Calculated properties

Q: What does HSE06 on r2SCAN geometries give for a Ga atom (neighbours O at 1.84, 1.85 and 1.89 Å; nearest metal Zn at 2.94 Å; 1.62 Å from the defect) with the most spin in its sphere at an O vacancy with one H 3.2 Å away (charge 0; as H on metal; the missing O was bonded to 2 Ga and 1 Zn; the metals nearest to the vacant site are Ga at 1.6 Å, Zn at 1.7 Å, Zn at 2.6 Å, Ga at 3.1 Å and Ga at 3.2 Å) in amorphous oxide of Ga and Zn in the atomic ratio 1:1 (remark: not checked against measurements; a learned potential made the glass; this method's Ga and In couplings were 30 to 70% too small in two measured radicals; the isotropic part lacks core polarization; this form is never the stable one in HSE06)?
A: The a_iso for ⁶⁹Ga is 1998 MHz, the smallest-magnitude ⁶⁹Ga A-tensor principal value is 1919 MHz, the intermediate-magnitude principal value of the ⁶⁹Ga hyperfine tensor is 1920 MHz and the largest-magnitude principal value of the ⁶⁹Ga hyperfine tensor is 2154 MHz.

Q: What does r²SCAN give for a Ga atom (neighbours O at 1.85, 1.87 and 1.90 Å; nearest metal Zn at 2.78 Å; 1.83 Å from the defect) with the most spin in its sphere at an O vacancy holding one H (charge 0; as H on metal; the missing O was bonded to 1 In, 1 Ga and 1 Zn; nearest metals Zn at 1.7 Å, Ga at 1.8 Å, In at 2.3 Å, Zn at 3.4 Å and Zn at 3.5 Å) in amorphous In-Ga-Zn oxide (In:Ga:Zn = 5:1:6) (remark: not checked against measurements; a learned potential made the glass; it may ionize in a larger cell; this method's Ga and In couplings were 30 to 70% too small in two measured radicals; the isotropic part lacks core polarization; this form is never the stable one in HSE06)?
A: The a_iso for ⁶⁹Ga is 1730 MHz, the smallest-magnitude ⁶⁹Ga A-tensor principal value is 1661 MHz, the intermediate-magnitude principal value of the ⁶⁹Ga hyperfine tensor is 1664 MHz and the largest-magnitude principal value of the ⁶⁹Ga hyperfine tensor is 1863 MHz.

Task: estimate the r²SCAN result for a Ga atom (neighbours O at 1.85, 1.88 and 1.93 Å; nearest metal Ga at 3.09 Å; 1.75 Å from the defect) with the most spin in its sphere at an O vacancy holding one H (charge 0; as H on metal; the missing O was bonded to 1 In, 2 Ga and 1 Zn; nearest metals Ga at 1.8 Å, In at 1.9 Å, Zn at 2.6 Å, Ga at 2.6 Å and In at 3.6 Å) in amorphous oxide with a metal composition of In:Ga:Zn = 1:2:1 (remark: not checked against measurements; a learned potential made the glass; this method's Ga and In couplings were 30 to 70% too small in two measured radicals; the isotropic part lacks core polarization; this form is never the stable one in HSE06).
Answer: a_iso for ⁶⁹Ga 1695 MHz, smallest-magnitude ⁶⁹Ga A-tensor principal value 1637 MHz, intermediate-magnitude principal value of the ⁶⁹Ga hyperfine tensor 1640 MHz and largest-magnitude principal value of the ⁶⁹Ga hyperfine tensor 1809 MHz